According to PBE0-D3(BJ), the gas-phase reaction Li(dmae) → Li + dmae (dmae: 2-dimethylaminoethoxo) (remark: not checked against measurements) has a reaction enthalpy for bond cleavage at 298 K of 382.2 kJ/mol and a reaction entropy at 298 K and 1 bar of 135 J/(mol K).
At the LAK on r²SCAN geometries level, an O atom (neighbours Ga at 1.82 Å (which has 4 O), In at 2.11 Å (5 O), Zn at 2.18 Å (4 O), In at 2.22 Å (6 O); 1.58 Å from the defect) at an O vacancy (charge +2; the missing O was bonded to 1 In, 2 Ga and 1 Zn; nearest metals Zn at 2.0 Å, In at 2.1 Å, Ga at 2.2 Å, Ga at 2.3 Å and In at 3.7 Å) in a-InGaZnO (In:Ga:Zn = 3:1:2) (remark: such values missed their lab check; a learned potential made the glass; includes a lasting rearrangement of the glass) shows a ¹⁷O quadrupole coupling C_Q (eQV_zz/h) of 1.86 MHz and an electric field gradient asymmetry parameter of 0.17.
According to PBEsol (partly with r²SCAN force constants) + T-matrix and Boltzmann transport, a substitutional Mg impurity at the C site (Mg_C) in 4H-SiC in P6₃mc, hexagonal (4H phase, quasicubic C site, +2 charge state, spin moment 2 μB, Mg displaced from the lattice site, without scattering by free carriers, defect density 1e20 cm⁻³) (remark: the same calculation in r2SCAN missed its lab check on dopants that give free carriers; the defect's scattering is probably a little low; leaves out scattering by the defect's spin or reorientation; from a small supercell, whose images affect the defect strongly) has an average phonon-defect relaxation rate 1/τ at 2 THz, force-constant change only of 1.3 ns⁻¹, an average phonon-defect relaxation rate 1/τ at 3 THz, force-constant change only of 25 ns⁻¹, an average phonon-defect relaxation rate 1/τ at 4 THz, force-constant change only of 210 ns⁻¹, an average phonon-defect relaxation rate 1/τ at 6 THz, force-constant change only of 140 ns⁻¹, an average phonon-defect relaxation rate 1/τ at 8 THz, force-constant change only of 210 ns⁻¹ and an average phonon-defect relaxation rate 1/τ at 12 THz, force-constant change only of 230 ns⁻¹.
According to rev-vdW-DF2//r²SCAN+rVV10, the reaction [C4H9S]* + Hf(MeCp)2Me(OMe) → Me* + [C4H9S]Hf(MeCp)2(OMe) (Hf(MeCp)2Me(OMe) = methoxo(methyl)bis(methylcyclopentadienyl)hafnium) at a full inhibitor layer of butanethiol (bound by BuSH + OH* → C4H9S* + H2O; 3.3 per nm²) on amorphous HfO₂ surface with an OH density of 6.7 nm⁻² (1.19 nm² surface unit cell) (remark: not checked against measurements; one patch of a glass that a learned potential made) has a ΔE‡ relative to the separated reactants of 0.80 eV, an activation barrier from the adsorbed state of 1.72 eV, an energy change of reaction from isolated reactants to adsorbed products of 0.42 eV and an overall reaction energy, separated reactants to separated products of 0.67 eV.
At the transition-state theory on r²SCAN+rVV10 level, the reaction MoF6 → MoF5* + F* at a full inhibitor layer of butylphosphonic acid (bound by BuPO3H2 + OH* → PC4H10O3* + H2O; 3.4 per nm²) on amorphous SiO₂ surface with an OH density of 4.1 nm⁻² (1.45 nm² slab cell, gas phase at 10 Pa) (remark: not checked against measurements; an unconfirmed saddle; one patch of a glass that a learned potential made; the slab has a lower form; with estimated vibrations) shows a log10 of the pre-exponential factor for the reaction from the adsorbed state in s⁻¹ at 400 °C of 13.2 and a log10 of the rate constant from the adsorbed state in s⁻¹ at 400 °C of -0.1.
At the r²SCAN+rVV10 level, Si(100)-(2×1):H (one H on each dimer atom) with 6.8 H per nm² replaced by F (surface unit cell of 1.18 nm²) (remark: from a provisional projection) shows a mean ICOHP per F–Si bond, added F with 1 Si neighbours of -8.17 eV and a ⟨ICOBI⟩(F–Si), added F, CN_Si = 1 of 0.67.
At the optB88-vdW//rev-vdW-DF2 level, CH₃C(C)C(C)CH₃ on Ru(0001) (remark: the same calculation in rev-vdW-DF2 missed its lab check) shows a formation energy with CH₄(g) and H₂(g) as reference states of 4.30 eV.
According to r²SCAN+rVV10, HCOOH adsorbed on amorphous Al2O3 with 7.2 F per nm² (coverage 0.90 per nm², intact) (remark: one small patch, and a learned potential made the glass; the surface is metastable, as it has a lower form) has a shortest O-Al bond length between adsorbate and surface of 1.89 Å, an O-H(ads)···F hydrogen bond length (shortest, H···F) of 1.65 Å, a maximum adsorption-induced C–O bond length change of -0.060 Å, a maximum adsorption-induced O–H bond length change of 0.030 Å and a maximum adsorption-induced C–H bond length change of -0.005 Å.
At the DFT (r2SCAN) level, an O vacancy close to the SiO₂/GaN interface for the two polar orientations of GaN (5.9 Å inside the a-SiO₂ layer, measured from interface 2 with the N-face (000-1) of GaN, site bonded to 2 Si atoms) (remark: one site in one model; a metastable level in HSE06; includes a wider rearrangement of the stack; not converged with the cell's size; the same calculation in HSE06 missed its lab check) shows a thermodynamic charge transition level ε(+2/+1) referenced to the GaN valence band maximum of 1.98 eV and a thermodynamic charge transition level ε(+1/0) referenced to the GaN valence band maximum of 1.29 eV.
At the r²SCAN+rVV10 on rescaled r²SCAN geometries level, the O–vacancy complex in Cu in Fm-3m, cubic (equilibrium vacancies, 1 bar H₂O + 1 bar H₂, compound formation excluded) (remark: not checked against measurements) shows a log10 of the equilibrium concentration of dissolved O in atoms per host atom at 100 °C of -35.9, a log10 of the equilibrium concentration of dissolved O in atoms per host atom at 400 °C of -20.3 and a log10 of the equilibrium concentration of dissolved O in atoms per host atom at 800 °C of -12.8.
According to PBE0-D3(BJ)//ωB97X-D3(BJ), the gas-phase dissociative ionization e⁻ + CoCp(PH3) → CoCp⁺ + PH3 + 2 e⁻ (remark: not checked against measurements) has a thermochemical threshold at 0 K of 8.25 eV.
According to r²SCAN+rVV10, the reaction Si (adatom) + Ge (top layer) → Si (top layer) + Ge (adatom) (an adatom's exchange into the top layer) on clean Ge-terminated Si(001)-(2×1) (surface cell area 2.36 nm²) (remark: not checked against measurements) has an E_rxn of -0.02 eV and a ΔEr to the product at the lowest-energy site found of -0.28 eV.
According to r²SCAN with HSE06 band edges, Si on Te's site in α-TeO2 in P41212 has a 0–0 transition energy for hole capture starting from charge state -2 of 3.03 eV, a lattice relaxation energy for hole capture by the -2 charge state of 1.02 eV, an average phonon energy for hole capture in charge state -2 of 41 meV, a crossing-point barrier for nonradiative multiphonon hole capture by the center in charge state -2 of 0.98 eV and a free-to-bound emission linewidth at room temperature (hole capture in charge state -2) of 0.59 eV.
According to HSE06 on r²SCAN geometries, SnO₂ (tetragonal, P42/mnm) with 3.12% F occupancy of the O site (1.7×10²¹ cm⁻³) (periodic dopants in charge state q = 0, undoped lattice parameters from r2SCAN, w/o SOC) (remark: not checked against measurements) has a band velocity at the Fermi surface normalized to the undoped band's (corrected for the dopant array's band folding) of 1.02, a fraction of spectral weight remaining in the unfolded band at the Fermi surface (FS) of 98 %, a proportion of the band's wavefunction weight on F sites at E = EF of 1.0 % and a projected weight of the undoped band on the atom to be replaced, at the Fermi surface of 1.5 %.
According to scalar-relativistic r²SCAN, an isolated pair of neutral Ge and Br atoms (lowest electronic state found, spin-unrestricted) has a total spin squared ⟨S²⟩ at an interatomic distance of 1.2 Å of 0.76, a total spin squared ⟨S²⟩ at an interatomic distance of 1.3 Å of 0.76, a total spin squared ⟨S²⟩ at an interatomic distance of 1.4 Å of 0.76, a total spin squared ⟨S²⟩ at an interatomic distance of 1.5 Å of 0.76, a total spin squared ⟨S²⟩ at an interatomic distance of 1.6 Å of 0.76 and a total spin squared ⟨S²⟩ at an interatomic distance of 1.8 Å of 0.76.
According to rev-vdW-DF2, the reaction Ti(CH3CH(CH3)O)2* + H* → Ti(CH3CH(CH3)O)* + CH3CH(CH3)OH* on Al-terminated γ-TiAl(110) (remark: this method missed its lab check; the saddle is only one stage's, and another may be higher; DFT didn't follow the whole path) has an energy barrier measured from the isolated adsorbed reactants of 2.38 eV.